formula & symmetry & system & functional & ⟨δ⟩ relative to InSb [mm/s] \\
\hline
WSb$_2$O$_6$ & P-1 & 121Sb Mössbauer spectrum & r2SCAN & -4.71 \\
Sr$_2$Pd$_3$Sb$_3$ & Immm & 121Sb Mössbauer spectrum & r2SCAN+rVV10 & 1.15 \\
UAuSb$_2$ & P4/nmm & 121Sb Mössbauer spectrum & r2SCAN & -0.28 \\
Sb3O4F & Cc & 121Sb Mössbauer spectrum & r2SCAN+rVV10 & -3.95 \\
La$_2$Pd$_4$ZnSb$_3$ & P-4m2 & 121Sb Mössbauer spectrum & r2SCAN & 1.84 \\
Y6Fe2Sb & Immm & 121Sb Mössbauer spectrum & r2SCAN & 1.32 \\
VSb$_3$(PO$_4$)$_4$ & Pm & 121Sb Mössbauer spectrum & r2SCAN & -8.60 \\
Sr$_2$Pd$_3$Sb$_2$As & Immm & 121Sb Mössbauer spectrum & r2SCAN & 1.09 \\
HgSb2 & Cmcm & 121Sb Mössbauer spectrum & r2SCAN+rVV10 & -2.30 \\
Ba$_3$AcSb$_3$ & Cc & 121Sb Mössbauer spectrum & r2SCAN+rVV10 & 1.18 \\
Ca$_2$NiRh$_4$Sb$_3$ & P-4m2 & 121Sb Mössbauer spectrum & r2SCAN & 2.00 \\
In$_4$Sb$_3$Se & I-42m & 121Sb Mössbauer spectrum & r2SCAN+rVV10 & -0.12 \\
SrCa5Sb4 & C2/m & 121Sb Mössbauer spectrum & r2SCAN+rVV10 & 1.43 \\
CaSn$_2$Sb$_2$ & Cmcm & 121Sb Mössbauer spectrum & r2SCAN+rVV10 & -1.45 \\
VSb$_2$ & C2/m & 121Sb Mössbauer spectrum & r2SCAN & -0.37 \\
Yb$_2$CdSb$_2$ & Cmc2$_1$ & 121Sb Mössbauer spectrum & r2SCAN+rVV10 & 1.14 \\
Sr$_2$Ir$_3$AgSb$_4$ & P-4m2 & 121Sb Mössbauer spectrum & r2SCAN & 1.73 \\
SrPtSb$_2$ & Cmcm & 121Sb Mössbauer spectrum & r2SCAN+rVV10 & -0.30 \\
Ba$_2$Pd$_3$ZnSb$_4$ & P-4m2 & 121Sb Mössbauer spectrum & r2SCAN+rVV10 & 0.18 \\
Ba$_2$CaPd$_3$Sb$_4$ & P-4m2 & 121Sb Mössbauer spectrum & r2SCAN+rVV10 & 0.20 \\
TaNbRu$_2$Sb$_2$ & Pm & 121Sb Mössbauer spectrum & r2SCAN & 2.95 \\
Sb$_2$AsS$_4$Cl & C2/m & 121Sb Mössbauer spectrum & r2SCAN+rVV10 & -6.14 \\
MnSb$_4$S$_7$ & C2/m & 121Sb Mössbauer spectrum & r2SCAN+rVV10 & -7.01 \\
InSb$_3$Se$_6$ & P2$_1$/m & 121Sb Mössbauer spectrum & r2SCAN+rVV10 & -5.64 \\